Calculated properties

a Ga vacancy near the interface of HfO2 on GaAs(110), 3.3 Å into the GaAs from interface 2, the lower (110) face of GaAs against HfO2, at a site bonded to 4 As; r2SCAN (remark: one site in one model; a broken-symmetry spin state; the same calculation in HSE06 missed its lab check); disproportionation energy U_eff for 2 D^q → D^(q+1) + D^(q−1), q = -1 0.28 eV; disproportionation energy U_eff for 2 D^q → D^(q+1) + D^(q−1), q = -2 0.33 eV
As on Ga's site near the interface of Al2O3 on In0.5Ga0.5As(110), 5.0 Å into the In0.5Ga0.5As from interface 2, the lower (110) face of In0.5Ga0.5As against Al2O3, at a site bonded to 4 As; r2SCAN (remark: one site in one model; the same calculation in HSE06 missed its lab check); E(+1/0) − EV, with EV of In0.5Ga0.5As 0.18 eV
C_O in the TiN(001)/a-HfO2/TiN(001) stack, mixed Hf/Ti site (2 Hf, 1 Ti), 2.3 Å from the electrode's outermost plane at interface 1, 8.6×10¹³ cm⁻²; LAK (remark: one site in one model; includes another atom's leaving its site; includes a wider rearrangement of the stack; another form of the defect shifts it differently; only its sign was checked against measurements); electron barrier shift (positive for an increase in effective work function) 0.46 eV
homogeneous gas reaction in which TaBr5 and SiH2I2 swap ligands to yield TaBr4I and SiH2BrI; ωB97X-D3(BJ); activation entropy at 298 K and 1 bar relative to the separated reactants on the singlet surface -186.9 J/(mol K); zero-point energy correction to the activation enthalpy from separated reactants (singlet pathway) 2.5 kJ/mol
amorphous In-Ga oxide (In:Ga = 1:5), O atom (bonded to 2 Ga; 3.97 Å from the defect) at an O vacancy with two H 4.2 and 7.2 Å away (charge +2; as one H on metal and a hydroxyl; the missing O was bonded to 3 Ga; the metals nearest to the vacant site are Ga at 1.9 Å, Ga at 2.2 Å, Ga at 2.3 Å, Ga at 3.0 Å and Ga at 3.0 Å); r2SCAN (remark: such values missed their lab check; a learned potential made the glass); ¹⁷O C_Q 5.25 MHz; asymmetry parameter η of the electric field gradient tensor 0.56
reaction HCOOH* → HCO* + OH* on Ir(211) precovered with 1.6 (Cp) per nm², 1.82 nm² surface supercell; optB88-vdW//rev-vdW-DF2 (remark: the same calculation in rev-vdW-DF2 missed its lab check on clean surfaces' barriers); reaction barrier measured from the adsorbed reactant 0.42 eV; Ea of the reverse step, with the products adsorbed apart as the reference 1.21 eV
single F adatom on monolayer h-BN; transition-state theory on rev-vdW-DF2 with r2SCAN+rVV10's prefactor (remark: the same calculation in r2SCAN+rVV10 missed its lab check on barriers); adatom hop rate per path along the easy diffusion direction at 25 °C 190 s⁻¹; adatom hop rate per path along the easy diffusion direction at 100 °C 33000 s⁻¹; adatom hop rate per path along the easy diffusion direction at 250 °C 1.3e+07 s⁻¹; adatom hop rate per path along the easy diffusion direction at 400 °C 3.4e+08 s⁻¹
the reaction Al(N(CH3)2)2Cl* → Al(N(CH3)2)Cl* + N(CH3)2* on Al-terminated Ni2Al3(10-11); rev-vdW-DF2 (remark: this method missed its lab check); reaction barrier measured from the adsorbed reactant 0.93 eV; transition-state energy relative to the gas-phase reactant -2.45 eV
amorphous In-Zn-O with In:Zn = 1:5, Zn atom (bonded to 4 O at 1.92 to 2.02 Å) (the lower in coupling of 2 such), no defects, quench #5; HSE06 on r2SCAN geometries (remark: such values missed their lab check; a learned potential made the glass); nuclear quadrupole coupling constant C_Q of ⁶⁷Zn -18.6 MHz
Ta2N (P-3m1), substrate-free layer, 0.7 nm thick, parallel to the (01-11) plane, atomic layers: 9, termination: Ta on N (both surfaces), as-cut outer layer spacing: 0.18 Å; RPBE on rescaled r2SCAN geometries (remark: this method missed its lab check on elements' work functions); work function 3.64 eV
sinoite (Si2N2O), (P_Si + B_Si) complex, charge +1, spin 1/2, about C1 symmetry, nucleus: N with 1 B at 1.66 Å and 2 Si at 1.81 to 1.82 Å, with the most spin; PBEsol on HSE06 geometries (remark: not fully relaxed); ¹⁴N isotropic hyperfine coupling constant 15.0 MHz; ¹⁴N anisotropic hyperfine constant b (A∥ = a + 2b) 24.8 MHz; e²Qq/h (¹⁴N) 1.46 MHz; N↑ − N↓ in the atom's Voronoi cell 0.523 electrons
surface reaction CH3CH2OH* → CH3CH2O* + H* over Mo(110) in the presence of 2.3 adsorbed acac groups per nm², 1.75 nm² cell, acac: acetylacetonate; harmonic transition-state theory on RPBE//rev-vdW-DF2 (remark: the layer has a lower arrangement that the search missed; the barrier may be too high, as the path starts above the reactants' lowest state; the reactant is unbound in this method, so this means little); 200 °C forward rate constant, log10(k/s⁻¹) 6.9; 300 °C forward rate constant, log10(k/s⁻¹) 8.1; 400 °C forward rate constant, log10(k/s⁻¹) 8.9
clean (100) surface of MgO, C atom (bonded to 3 F and C; C-F 1.33 to 1.37 Å, C-C 1.53 Å) of intact adsorbed hexafluoroacetylacetone (enol), surface concentration Γ = 0.71 nm⁻²; PBEsol ΔSCF on r2SCAN+rVV10 geometries (remark: not checked against measurements; at best metastable, as a reacted form is lower; a bond of the surface opens; less sure, as electrons probably drifted into a level that the hole pulls down); ΔEB(C 1s) relative to the free Hhfac molecule's C bonded to 3 F and C (non-H neighbours at 1.34, 1.34, 1.34 and 1.52 Å) -2.54 eV
cubic La2O3 (Ia-3), Pd on La's site, on the 8a site with 6 O neighbours at a mean 2.45 Å, with the pure elements as reservoirs; r2SCAN with HSE06 band edges (remark: not checked against measurements); defect formation energy E^f for a mid-gap Fermi level 9.36 eV; most stable charge state with the Fermi level at midgap -1 e
the aqueous reaction Si(NH2)2(OSiH3)(NHSiH3) + H2O2 → SiH3(NH2) + Si(NH2)2(OOH)(OSiH3), undissociated molecules at 1 mol/L in pure water, no explicit solvent; LC-ωPBE-D3(BJ)/SMD//B3LYP-D4 (remark: checked against only a few measurements); Gibbs free energy of reaction at 25 °C -12.9 kJ/mol
glassy SrTiO3, reaction Sr-O + H2 → Sr-H + H-O of one molecule with one Sr-O bond, at a representative 2.48 Å Sr–O bond, with the attacked Sr coordinated by 6 O, and the leaving O by 1 Ti and 3 Sr at 99°, 110° and 149° to that bond; PBE0-D3(BJ) on r2SCAN+rVV10 geometries (remark: barely checked against measurements; a learned potential made the glass; other bonds change too; probably about 0.2 eV too low, to judge by coupled cluster on molecules; the search is unsure in glasses with a metal; reducing the cations instead may be far more favourable; the attacked bond doesn't fully break); relative TS energy ΔETS (w.r.t. the gas-phase reactant and guest-free glass) 1.79 eV; reaction barrier measured from the molecule's most stable state beside the bond 1.31 eV
the reaction 7/2 [Al(N(CH3)2)3]2(g) + ZrI4(g) → ZrAl3(s) + 4 Al(N(CH3)2)2I(g) + 13 CH3NCH2(g) + 13/2 H2(g); rev-vdW-DF2 (remark: this method missed its lab check, putting depositions too far uphill); electronic reaction energy ΔEr 24.50 eV; free energy of reaction, ΔGr, at 200 °C and a partial pressure of 1 bar for each gas 7.31 eV; free energy of reaction, ΔGr, at 300 °C and a partial pressure of 1 bar for each gas 4.25 eV; free energy of reaction, ΔGr, at 400 °C and a partial pressure of 1 bar for each gas 1.19 eV
Co(CH2CHCH2)(CO)3* → Co(CH2CHCH2)(CO)2* + CO* on the Co/Si-terminated CoSi(100) surface with 20.5 preadsorbed Co atoms/nm², 1.56 nm² surface supercell; rev-vdW-DF2 (remark: this method missed its lab check on clean surfaces' barriers; an adsorbed state may be short-lived; it may split as it lands; the barrier may be far too high, as the top wasn't joined to the reactant; no saddle, as the path falls straight to the products); barrier along the proposed path, relative to the adsorbed reactant 0.39 eV
a-HfO2/a-In3GaZn2O8 stack, Hf atom (bonded to 6 O at 2.00 to 2.27 Å; 3.1 Å from the defect's centre; 4.4 Å into the amorphous HfO2 from the interface) at an O vacancy (charge +2; 5.5 Å into the amorphous HfO2 from the interface) in a stack; r2SCAN ΔSCF on HSE06 geometries (remark: atoms' shifts narrowly missed their lab check; one small model of the interface; includes a wider rearrangement of the stack; atoms move off their sites; the frozen core made Hf's shifts 21% too large in test molecules; not converged with the cell's size); Hf 4f XPS peak shift toward higher binding energy from the average position inside the amorphous HfO2 before the defect is introduced 0.46 eV
amorphous In-Zn oxide (In:Zn = 2:1), Zn atom (with a share of the trapped electrons; neighbours O at 1.95, 1.99 and 2.13 Å; nearest metal In at 2.60 Å; 3.48 Å from the defect) at interstitial H (charge -1; as a hydroxyl; nearest metals Zn at 2.4 Å, In at 2.8 Å, In at 2.9 Å, In at 3.0 Å and In at 3.1 Å); LAK on r2SCAN geometries (remark: such values missed their lab check; a learned potential made the glass; metals trap two of the electrons, and in HSE06 such forms are almost never as stable as charge +1); nuclear quadrupole coupling constant C_Q of ⁶⁷Zn 29.3 MHz; asymmetry parameter η of the electric field gradient tensor 0.49
tetragonal (P42/nmc) Hf0.75Zr0.25O2 with uncompensated O vacancies on 6.25% of the O sites, zero stress, one Hf24Zr8O60 special quasirandom structure (SQS); HSE06 on r2SCAN+rVV10 geometries (remark: not checked against measurements); offset of the highest occupied level from that of the polar Pca2_1 phase, aligned at the anions 0.01 eV; E_CBM − E_CBM(polar Pca21 phase), aligned at the anions -0.22 eV
polar o-Hf0.5Zr0.5O2 with 12.5% of the cations replaced by Ga and 3.12% of the O sites left vacant as compensation, (001)-oriented film at -2% epitaxial strain, biaxial, one Hf14Zr14Ga4O62 special quasirandom structure, uniform switching in which polar layers become spacers and vice versa; r2SCAN (remark: the same calculation in r2SCAN+rVV10 missed its lab check; real films switch at far lower fields); intrinsic coercive field from the maximum slope of the switching path, forward 10.5 MV/cm; theoretical intrinsic coercivity from the steepest slope of the polarization-reversal path, backward 23.0 MV/cm
Nb_6 cluster on the clean GaN(10-10) surface, lowest-energy structure found, unreacted with the surface; rev-vdW-DF2 (remark: the same calculation in r2SCAN+rVV10 missed its lab check; a larger cell may hold a lower, longer shape; rests on an intact structure that is metastable against reacting with the surface; the program warned about an electronic state; the flat form isn't level); per-atom atomisation energy of the adsorbed cluster into gas-phase atoms, leaving the clean slab 5.96 eV
Fe_5 cluster on the clean ZrN(100) surface, lowest-energy structure found, unreacted with the surface; RPBE (remark: the same calculation in r2SCAN+rVV10 missed its lab check; a cluster changed between flat and heaped in this method; its magnetic state differs between methods; the flat form isn't level); island binding energy per atom with respect to well-separated adatoms (> 0 if bound) 0.77 eV; ΔE for detaching one adatom to infinite separation on the surface 1.44 eV; excess energy per atom relative to the bulk metal 1.15 eV; per-atom atomisation energy of the adsorbed cluster into gas-phase atoms, leaving the clean slab 3.12 eV; splitting energy into 3-atom + 2-atom adsorbed clusters 1.95 eV